DFT results

Ag2UBr6 (silver uranium bromide) (R-3); r2SCAN+U; distance between the nearest uranium and bromine atoms: 2.80 Å; distance between the nearest silver and bromine atoms: 2.81 Å
Fe-Rh-Ir compound Fe$_2$RhIr$_9$ (P4/mmm, no. 123); r2SCAN; ħω_p: 3.90 eV; Fermi-surface rms average of v$_F$: 3.02 ×10⁵ m/s; bulk resistivity × electron mean free path: 11.1 ×10⁻¹⁶ Ω m²; ħω_p,min: 3.49 eV; ω$_p$,max: 4.10 eV; resistivity–mean free path product along the best axis: 10.1 ×10⁻¹⁶ Ω m²